{"formula": "gaseous Mo(PH3)⁻", "case": "sextet, in loosely held pieces, anion of: (phosphine)molybdenum", "xc": "ωB97X-D3(BJ)", "Hirshfeld charge q(Mo) [e]": -0.88, "Hirshfeld spin population on the Mo atom": 4.97}